Y6Zn23P in Fm-3m was studied in DFT (r2SCAN), where its yttrium 4d density of states at the Fermi energy per eV per yttrium atom equals 0.74, its zinc 3d density of states at the Fermi energy per eV per zinc atom equals 0.008 and its phosphorus 3p density of states at the Fermi energy per eV per phosphorus atom equals 0.055.
Within DFT (r2SCAN), U₂NpPuS₄ in P-1 is found to have a magnitude of the U spin magnetic moment with spin-orbit coupling of 2.19 μB, a magnitude of the Np spin magnetic moment with spin-orbit coupling of 3.49 μB and a magnitude of the Pu spin magnetic moment with spin-orbit coupling of 4.67 μB.